Calculated properties

When BaSr3H6Br2 (Cm) is calculated with RPA@r²SCAN, the energy of mixing from Ba2H3Br and Sr2H3Br in the P-3m1 structure is 0.855 meV/atom.